Crystal; Symmetry; Theory; Result
Sc4C2SbS; P-6m2; r²SCAN; formation enthalpy -1.21 eV atom⁻¹
TaRh2; C2/m; r²SCAN; "interband contribution to ε_2 at 3 eV 28; interband contribution to ε_2 at 5 eV 14"
La4Ir2Ge; I-42d; r²SCAN; average interband ε₂ between 800 and 2500 nm 29
RbSbClF3; P-1; r²SCAN; calculated minimum vertical band gap in the presence of SOC 4.64 eV
ZrMnAl5; P4/mmm; r²SCAN; "per-atom electron population of the occupied Zr(4d) states 3.4; occupied Zr 4d band centre relative to E_F -2.53 eV; per-atom electron population of the occupied Mn(3d) states 6.1; occupied Mn 3d band centre relative to E_F -1.85 eV; per-atom electron population of the occupied Al(3p) states 2.1; occupied Al 3p band centre relative to E_F -3.50 eV"
MgAu12Zn6; R-3; r²SCAN; formation enthalpy -0.22 eV atom⁻¹
Ba5PbS6; C2/m; HSE06; "calculated min. direct gap 3.27 eV; calculated electronic band gap E_g with SOC included 3.04 eV; calculated minimum vertical band gap in the presence of SOC 3.25 eV"
NaCr2AmO8; I-4m2; r²SCAN; formation enthalpy -2.27 eV atom⁻¹
Y8SnBi3Te4; R-3m; r2SCAN+rVV10; "Y-4d N(E_F) per eV per Y atom 0.59; Sn-5s N(E_F) per eV per Sn atom 0.003; Sn-5p N(E_F) per eV per Sn atom 0.10; Bi-6s N(E_F) per eV per Bi atom 0.004; Bi-6p N(E_F) per eV per Bi atom 0.094; Te-5s N(E_F) per eV per Te atom 0.005"
zinc orthosilicate phase IV; -; r²SCAN; "electron effective mass along a 0.36 m_0; m_e*[001] 0.37 m_0; electron effective mass along [010] 0.40 m_0"
GaRuF6; R-3; r2SCAN shifted to the HSE06 gap; "ordinary refractive index at 589 nm 1.64; refractive index n in the crystallographic c direction at λ = 589 nm 1.65"
Rb3Tl2Br9; P-3m1; r2SCAN+rVV10; "m_h (∥ ab) 1.8 m_0; hole effective mass along the c axis 2.0 m_0"
LaPdAu2Zn2; Cmmm; r²SCAN; "real dielectric function ε_1(633 nm) -7.5; dielectric loss factor ε″ at 633 nm wavelength 8.8"
Ni12IrGe3; P4/mmm; r²SCAN; total magnetic moment per atom 0.29 μB/atom
FeMoSbO6; P4_2nm; r2SCAN+U shifted to the HSE06 gap; "calculated optical absorption onset relative to E_g 0.67 eV; photon energy hν at the 10 per micron onset of direct absorption 2.38 eV; absorption coefficient at 589 nm from direct transitions 2.2 per μm; ideal solar cell efficiency for a 0.5 μm thick absorber with direct absorption only 18.9 %"
Pd9PtSb2; P4/mmm; r²SCAN; Fermi-level density of states 0.59 per eV per atom
K2AuAsS4; P2_1/m; r2SCAN+rVV10; "C11 34.5 GPa; C12 6.8 GPa; C13 14.4 GPa; C22 52.2 GPa; C23 10.2 GPa; C33 52.4 GPa"
Co2ZnAl3; P4/mmm; r²SCAN; Fermi-level density of states 0.22 per eV per atom
SrBi3Ru4O14; C2; r²SCAN; DOS at the Fermi level (SOC included) 0.20 per eV per atom
CeAgCl5; C2/c; r2SCAN+rVV10; "per-atom electron population of the occupied Ag(4d) states 9.8; mean energy of the filled silver 4d states measured from the valence band edge -1.57 eV; per-atom electron population of the occupied Ce(5d) states 1.9; per-atom electron population of the occupied Ce(4f) states 1.0; mean energy of the filled cerium 4f states measured from the valence band edge -1.38 eV; per-atom electron population of the occupied Cl(3p) states 5.3"
Ca3Ni4In2; C2/m; r²SCAN; "lightness in the CIE L*a*b* color space 78; a* (CIELAB colour) 2; CIELAB b* 1; CIELAB chroma C* 2"
BiPt3O8; P6_3mc; r²SCAN; formation enthalpy -0.70 eV atom⁻¹
K2Ni2CoO6; C2/m; r2SCAN+U; calculated min. direct gap 0.76 eV
pyrochlore Bi2Sn2O7; Fd-3m; r2SCAN shifted to the HSE06 gap + spin-orbit coupling; "zero-frequency electronic refractive index 2.32; optical permittivity ε_opt 5.37; index of refraction at 589 nm 2.42; constringence 16; photon energy hν at the 1 per micron onset of direct absorption 3.76 eV; calculated optical absorption onset relative to E_g 0.38 eV"